Computed values

Task: estimate the G0W0@r2SCAN, before the exciton result for rutile (titanium(IV) oxide).
Answer: calculated G₀W₀ quasiparticle gap (excitonic effects neglected) 3.43 eV

Q: What does G0W0@r2SCAN, before the exciton give for MgZnAl2Sb2Te2 (space group Pmn21)?
A: The calculated G₀W₀ quasiparticle gap (excitonic effects neglected) is 2.37 eV.

Task: estimate the G0W0@r2SCAN, before the exciton result for tetragonal Au<sub>3</sub>Rb<sub>4</sub>Br (space group P4/mmm).
Answer: calculated G₀W₀ quasiparticle gap (excitonic effects neglected) 2.14 eV

Task: estimate the G0W0@r2SCAN, before the exciton result for triclinic Ga<sub>2</sub>LiCsS<sub>2</sub>Cl<sub>4</sub> (space group P1).
Answer: calculated G₀W₀ quasiparticle gap (excitonic effects neglected) 5.93 eV

Q: What does G0W0@r2SCAN, before the exciton give for triclinic TaTi<sub>5</sub>Hf<sub>5</sub>CoCa<sub>4</sub>O<sub>28</sub> (space group P1)?
A: The calculated G₀W₀ quasiparticle gap (excitonic effects neglected) is 3.38 eV.

Task: estimate the G0W0@r2SCAN, before the exciton result for tetragonal AlGa<sub>2</sub>P<sub>3</sub> (space group I-4m2).
Answer: calculated G₀W₀ quasiparticle gap (excitonic effects neglected) 2.50 eV

Task: estimate the G0W0@r2SCAN, before the exciton result for monoclinic ErLi<sub>2</sub>RbBr<sub>4</sub>Cl<sub>2</sub> (space group C2) (remark: 4f levels left out).
Answer: calculated G₀W₀ quasiparticle gap (excitonic effects neglected) 7.93 eV

Task: estimate the G0W0@r2SCAN, before the exciton result for orthorhombic BPH<sub>4</sub> (space group Amm2).
Answer: calculated G₀W₀ quasiparticle gap (excitonic effects neglected) 7.15 eV

Task: estimate the G0W0@r2SCAN, before the exciton result for orthorhombic SnTi<sub>2</sub>CaO<sub>6</sub> (space group Pmc2<sub>1</sub>).
Answer: calculated G₀W₀ quasiparticle gap (excitonic effects neglected) 3.12 eV

Task: estimate the G0W0@r2SCAN, before the exciton result for tetragonal ordered Cd<sub>0.5</sub>Zn<sub>0.5</sub>Se (space group P-4m2).
Answer: calculated G₀W₀ quasiparticle gap (excitonic effects neglected) 2.04 eV

Task: estimate the G0W0@r2SCAN, before the exciton result for orthorhombic Pa<sub>3</sub>InN<sub>6</sub> (space group Cmc2<sub>1</sub>).
Answer: calculated G₀W₀ quasiparticle gap (excitonic effects neglected) 2.89 eV

Q: What does G0W0@r2SCAN, before the exciton give for rhombohedral S<sub>6</sub>As<sub>4</sub>O<sub>6</sub> (space group R-3m)?
A: The calculated G₀W₀ quasiparticle gap (excitonic effects neglected) is 4.15 eV.